HSE06 run on interfacial Ge dangling bond (Si₂Ge back-bonds) at SiO₂ on unstrained Si₀.₂₅Ge₀.₇₅(001), distance from interface 1 into the Si₀.₂₅Ge₀.₇₅: 0.9 Å (remark: one site in one model; this method missed its lab check) finished: one third of the trace of the 73Ge hyperfine tensor A, atom with the most spin, charge state 0 = -133.9 MHz
HSE06 run on H interstitial near the interface of SiO₂ and Si₀.₇₅Ge₀.₂₅(110) strained to Si, 8.5 Å deep in Si₀.₇₅Ge₀.₂₅ from interface 2, bonded to 2 Si in the +1 charge state and to 1 Si in the -1 state (remark: one site in one model; this method missed its lab check) finished: one third of the trace of the 73Ge hyperfine tensor A, atom with the most spin, charge state 0 = -86.7 MHz
HSE06 run on Ge dangling bond back-bonded to three Ge atoms near the GeO₂/Ge(111) interface, z = 1.0 Å into Ge, with z = 0 at interface 1 (remark: one site in one model; this method missed its lab check) finished: one third of the trace of the 73Ge hyperfine tensor A, atom with the most spin, charge state 0 = -164.3 MHz
HSE06 run on interstitial H near the interface of pseudomorphic Si₀.₇₅Ge₀.₂₅ on Si(001), 1.3 Å deep in Si₀.₇₅Ge₀.₂₅ from interface 1, bonded to 2 Si in the +1 charge state and to 1 Si in the -1 state (remark: one site in one model; this method missed its lab check) finished: one third of the trace of the 73Ge hyperfine tensor A, atom with the most spin, charge state 0 = -37.6 MHz
HSE06 run on Si vacancy near the interface of pseudomorphic Si₀.₅Ge₀.₅ on Si(001), d_int = 4.9 Å in Si₀.₅Ge₀.₅ (interface #1), 1NN shell: 2 Ge, 2 Si (remark: one site in one model; this method missed its lab check) finished: one third of the trace of the 73Ge hyperfine tensor A, atom with the most spin, charge state -1 = -192.2 MHz
HSE06 run on Ge dangling bond back-bonded to three Ge atoms near the HfO₂/Ge(001) interface, depth 0.4 Å in the Ge, upper (001) face against HfO₂, interface 1 (remark: one site in one model; this method missed its lab check) finished: one third of the trace of the 73Ge hyperfine tensor A, atom with the most spin, charge state 0 = -241.5 MHz